Simulation summary

Q: What does PET-OMat-S (machine-learned potential) give for NbCu2 (space group Immm) (remark: doubtful: it relaxed to a cell whose proportions differ from the given one's by over 8%)?
A: The softest optical mode frequency at q = 0 (negative if unstable) is 149.2 cm^-1.

Task: estimate the HSE06 result for La3Au2 (space group P4/mbm).
Answer: softest optical mode frequency at q = 0 (negative if unstable) 11.88 cm^-1

Q: What does PBEsol give for FrK2NbO4 (space group I-42m)?
A: The softest optical mode frequency at q = 0 (negative if unstable) is 51.03 cm^-1, the mean electronic dielectric constant ε∞ is 2.963, the directionally averaged long-wavelength refractive index is 1.721 and the birefringence (ne − no) is -0.009.

Task: estimate the PBEsol result for MnRh2Sb (space group #139).
Answer: softest optical mode frequency at q = 0 (negative if unstable) 100.9 cm^-1

Q: What does SevenNet-0 (machine-learned potential) give for RuCo2AgCu4 (space group R-3m)?
A: The softest optical mode frequency at q = 0 (negative if unstable) is 57.36 cm^-1.

Q: What does PBEsol give for Y3AsO6 (space group R-3)?
A: The softest optical mode frequency at q = 0 (negative if unstable) is -174.2 cm^-1, the mean electronic dielectric constant ε∞ is 4.987, the directionally averaged long-wavelength refractive index is 2.233 and the birefringence (ne − no) is -0.066.

Q: What does PBEsol give for LiBi4Ta3O14 (space group #15)?
A: The softest optical mode frequency at q = 0 (negative if unstable) is 46.22 cm^-1, the mean electronic dielectric constant ε∞ is 6.160 and the directionally averaged long-wavelength refractive index is 2.482.

Q: What does MACE-MPA-0 (machine-learned potential) give for CuInGe2O6 (space group #146)?
A: The softest optical mode frequency at q = 0 (negative if unstable) is 86.70 cm^-1.

Q: What does PET-MAD-S 1.6 (machine-learned potential) give for Cs2PbF2Cl4 (space group #139)?
A: The softest optical mode frequency at q = 0 (negative if unstable) is -28.65 cm^-1.

Q: What does MACE-MPA-0 (machine-learned potential) give for Pb3GeO (space group #221)?
A: The softest optical mode frequency at q = 0 (negative if unstable) is -56.20 cm^-1.

Task: estimate the MACE-MPA-0 (machine-learned potential) result for RbHg4P3 (space group #166).
Answer: softest optical mode frequency at q = 0 (negative if unstable) -27.32 cm^-1

Task: estimate the PET-OMat-S (machine-learned potential) result for Pd2PtNiSi4 (space group Amm2).
Answer: softest optical mode frequency at q = 0 (negative if unstable) 81.95 cm^-1

Q: What does r2SCAN+D3(BJ) give for C50H60N4S2 (space group #2) (at 2 GPa)?
A: The softest optical mode frequency at q = 0 (negative if unstable) is 37.59 cm^-1.

Task: estimate the PET-OMat-S (machine-learned potential) result for Pb4Zn3Te7 (space group R3m).
Answer: softest optical mode frequency at q = 0 (negative if unstable) -32.93 cm^-1

Q: What does PBEsol give for Mg3Au4Al (space group #139)?
A: The softest optical mode frequency at q = 0 (negative if unstable) is 45.43 cm^-1.

Task: estimate the LDA result for Au2LiSb (space group #123) (remark: doubtful: it relaxed to a cell whose proportions differ from the given one's by over 8%).
Answer: softest optical mode frequency at q = 0 (negative if unstable) 63.51 cm^-1